When CuAg₂FeO₄ (P2/m) ([010], [001] shear strain component = +2.25%) is calculated with PBEsol, the near-Fermi-level density of states (DOS, window half-width ≈ 0.2 eV) is 0.488 states/eV per atom, the spin polarisation in the vicinity of the Fermi level is -52.60 %, the highest spin magnetic moment among all atomic sites is 1.471 μB, the elastic strain energy is 0.412 meV/atom and the τ is 0.499 GPa.
When AlPtCoTi (Pmma) is calculated with vdW-DF-C09, the near-Fermi-level density of states (DOS, window half-width ≈ 0.2 eV) is 0.665 states/eV per atom.
We ran r2SCAN+rVV10 on ReTiS₃Se (R3m) and found that its near-Fermi-level density of states (DOS, window half-width ≈ 0.2 eV) is 0.497 states/eV per atom, its spin polarisation in the vicinity of the Fermi level is 58.97 % and its highest spin magnetic moment among all atomic sites is 0.426 μB.
When InRu₂Y₃ (P4/mmm) (+2% [100] uniaxial strain) is calculated with PBEsol, the near-Fermi-level density of states (DOS, window half-width ≈ 0.2 eV) is 0.532 states/eV per atom, the elastic strain energy is 2.899 meV/atom and the uniaxial stress (tension positive) is 2.231 GPa.